Calculated properties

compound, symmetry, system, functional, remark, DOS near E_F (about ±0.2 eV) [states/eV per atom]
AuIn, P4/mmm, "(110) surface, 10.4 Å film", revPBE+D3(BJ), doubtful, 0.289